Simulation summary

Q: What does r2SCAN give for SrAlF5 (P212121, orthorhombic)?
A: The ⟨q_Bader⟩(Sr) is 1.76 e, the ⟨q_Bader⟩(Al) is 2.64 e and the ⟨q_Bader⟩(F) is -0.88 e.

Q: What does r2SCAN give for La2Mg3Cu2 (C2/m, monoclinic)?
A: The ⟨q_Bader⟩(La) is 1.07 e, the ⟨q_Bader⟩(Mg) is 0.61 e and the ⟨q_Bader⟩(Cu) is -1.98 e.

Task: estimate the r2SCAN result for CoNiIr2 (I-4m2, tetragonal).
Answer: ⟨q_Bader⟩(Co) 0.47 e, ⟨q_Bader⟩(Ni) 0.21 e and ⟨q_Bader⟩(Ir) -0.34 e

Task: estimate the r2SCAN result for NdRh3Si2 (Imma, orthorhombic).
Answer: ⟨q_Bader⟩(Nd) 1.64 e, ⟨q_Bader⟩(Rh) -0.91 e and ⟨q_Bader⟩(Si) 0.54 e

Q: What does r2SCAN give for CaFe3Al9 (C2/m)?
A: The ⟨q_Bader⟩(Ca) is 1.30 e, the ⟨q_Bader⟩(Fe) is -2.04 e and the ⟨q_Bader⟩(Al) is 0.53 e.

Task: estimate the r2SCAN result for Mg6ZnBi (Amm2, orthorhombic).
Answer: ⟨q_Bader⟩(Zn) -1.92 e and ⟨q_Bader⟩(Bi) -2.37 e

Task: estimate the r²SCAN+rVV10 result for In3Te4 (C2/m, monoclinic).
Answer: ⟨q_Bader⟩(In) 0.83 e and ⟨q_Bader⟩(Te) -0.62 e

Task: estimate the r2SCAN result for Sc8CuGa2 (C2/m, monoclinic).
Answer: ⟨q_Bader⟩(Sc) 1.08 e, ⟨q_Bader⟩(Cu) -2.97 e and ⟨q_Bader⟩(Ga) -2.70 e